{"formula": "Ce2W9O28", "sg": "I4/mmm", "xc": "r2SCAN meta-GGA", "remark": "the magnetic order is undecided", "net magnetization [μ_B/atom]": 0.1}
{"formula": "Ca5Ir9Sn2B2", "sg": "No. 187", "xc": "r2SCAN meta-GGA", "net magnetization [μ_B/atom]": 0.0}
{"formula": "Sr2GeWO6", "sg": "No. 146", "xc": "r2SCAN+rVV10", "net magnetization [μ_B/atom]": 0.0}
{"formula": "Zr3NbCdAl2", "sg": "No. 47", "xc": "r2SCAN meta-GGA", "net magnetization [μ_B/atom]": 0.0}